{"formula": "C2H4 on Ir(100)", "case": "surface cell area 1.19 nm²", "xc": "RPBE//rev-vdW-DF2", "mean adsorption energy per adsorbate (negative if bound) (0.8 per nm²) [eV]": -0.92, "mean adsorption energy per adsorbate (negative if bound) (1.7 per nm²) [eV]": -0.90, "mean adsorption energy per adsorbate (negative if bound) (2.5 per nm²) [eV]": -0.87, "mean adsorption energy per adsorbate (negative if bound) (3.4 per nm²) [eV]": -0.83, "mean adsorption energy per adsorbate (negative if bound) (4.2 per nm²) [eV]": -0.79, "mean adsorption energy per adsorbate (negative if bound) (5.0 per nm²) [eV]": -0.66}
{"formula": "AlCl* on Al/Ru-terminated RuAl(110)", "case": "surface cell area 1.01 nm²", "xc": "RPBE//rev-vdW-DF2", "remark": "not checked against measurements", "mean adsorption energy per adsorbate (negative if bound) (1.0 per nm²) [eV]": -2.63, "mean adsorption energy per adsorbate (negative if bound) (7.9 per nm²) [eV]": -2.86, "mean adsorption energy per adsorbate (negative if bound) (8.9 per nm²) [eV]": -2.70, "mean adsorption energy per adsorbate (negative if bound) (9.9 per nm²) [eV]": -2.54, "mean adsorption energy per adsorbate (negative if bound) (10.9 per nm²) [eV]": -2.25, "mean adsorption energy per adsorbate (negative if bound) (11.8 per nm²) [eV]": -2.00}
{"formula": "CO* on Si/Ti-terminated Ti5Si3(0001)", "case": "surface cell area 1.44 nm²", "xc": "RPBE//rev-vdW-DF2", "remark": "not checked against measurements; the program warned about an electronic state", "mean adsorption energy per adsorbate (negative if bound) (0.7 per nm²) [eV]": -1.80}
{"formula": "adlayer of NH3 on Al/Cu-terminated η2-CuAl(001) (axes b < c < a)", "case": "surface cell area 1.23 nm²", "xc": "rev-vdW-DF2", "remark": "not checked against measurements", "mean adsorption energy per adsorbate (negative if bound) (0.8 per nm²) [eV]": -1.14, "mean adsorption energy per adsorbate (negative if bound) (4.1 per nm²) [eV]": -0.92, "mean adsorption energy per adsorbate (negative if bound) (5.7 per nm²) [eV]": -0.76, "mean adsorption energy per adsorbate (negative if bound) (6.5 per nm²) [eV]": -0.67}